Computed values

reaction Rh(EtCp)* → Rh(cyclo[C(CHCH3)CHCHCHCH])* + H* on Rh(111)
functional: rev-vdW-DF2
C-H distance in the transition state (breaking bond): 1.57 Å
magnitude of the transition state's imaginary frequency (rigid slab): 924 cm-1
net Bader charge on the adsorbate in the transition state: 0.19 e
zero-point correction to the forward barrier: -0.18 eV

the reaction CCHCH2CCCH2CHC* + O* → CCHCH2CCCHCHC* + OH* on Ir(211)
functional: rev-vdW-DF2
C-H distance in the transition state (breaking bond): 1.39 Å
H-O distance in the transition state (forming bond): 1.24 Å
magnitude of the transition state's imaginary frequency (rigid slab): 1421 cm-1
net Bader charge on the adsorbate in the transition state: -1.56 e
zero-point correction to the forward barrier: -0.14 eV

cyclo[CH2CH2CH2CH2CH2CH2CHCH]* + * → cyclo[CH2CH2CH2CHCH2CH2CHCH]* + H* on IrAl(110) (Al/Ir-terminated)
functional: rev-vdW-DF2
C-H distance in the transition state (breaking bond): 1.64 Å
magnitude of the transition state's imaginary frequency (rigid slab): 721 cm-1
net Bader charge on the adsorbate in the transition state: -0.28 e
zero-point correction to the forward barrier: -0.15 eV

reaction Ru(C6H6)(chd)* + O* → Ru(cyclo[CH2CHCHCHCHCH])(C6H6)* + OH* on Ru(0001) precovered with 7.5 O per nm², 1.59 nm² cell, chd: 1,3-cyclohexadiene
functional: rev-vdW-DF2
C-H distance in the transition state (breaking bond): 1.39 Å
H-O distance in the transition state (forming bond): 1.19 Å
magnitude of the transition state's imaginary frequency (rigid slab): 1205 cm-1
net Bader charge on the adsorbate in the transition state: -0.06 e
zero-point correction to the forward barrier: -0.14 eV